Calculated properties

DFT-r2SCAN predicts that the (0001) surface of Fr2ThI6 in P-3m1 (13.7 Å film) has a γ_surf of 0.04 J m-2.
DFT-PBEsol gives a (1 1 0)-oriented surface of CuAg4La5 in P4/mmm, tetragonal (5.2 Å thin film) a γ_surf of 0.85 J m-2.
DFT (LDA) gives a (0 1 0)-oriented surface of YCaO4 in Cm, monoclinic (5.6 Å thin film) (remark: doubtful: it includes the strain energy of another functional's geometry) a γ_surf of 1.25 J m-2.
DFT-r2SCAN gives a (10-10)-oriented surface of AuCuO2 in P63/mmc, hexagonal (5.2 Å thin film) a γ_surf of 0.50 J m-2.
PET-OMat-S (machine-learned potential) predicts that a (1 0 0)-oriented surface of Mg2BaGe2 in I4/mmm, tetragonal (6.9 Å thin film) has a γ_surf of 0.77 J m-2.
DFT-PBEsol predicts that a (1 1 0)-oriented surface of FeMoV2 in Fm-3m, cubic (6.2 Å thin film) has a γ_surf of 3.19 J m-2.
DFT-PBEsol gives a (1 0 0)-oriented surface of NbNaK2Se4 in I-42m, tetragonal (12.0 Å thin film) a γ_surf of 0.20 J m-2.
DFT-PBEsol gives a (1 0 0)-oriented surface of PdY5Te4 in I4/m, tetragonal (9.5 Å thin film) a γ_surf of 0.88 J m-2.
r²SCAN+rVV10 predicts that a (1 1 0)-oriented surface of Bi2FeF8 in C2/m, monoclinic (11.5 Å thin film) has a γ_surf of 0.66 J m-2.
DFT-r2SCAN gives a (1 0 0)-oriented surface of AlZn2Ti5 in I4/mmm, tetragonal (4.0 Å thin film) a γ_surf of 1.81 J m-2.
vdW-DF-C09 predicts that the (10-10) surface of Ca2HfIr3 in P63/mmc (14.7 Å film) (remark: doubtful: it includes the strain energy of another functional's geometry) has a γ_surf of 1.88 J m-2.
PET-OMat-S (machine-learned potential) predicts that a (11-20)-oriented surface of Al3NiCoRh in P3m1, trigonal (8.2 Å thin film) has a γ_surf of 1.63 J m-2.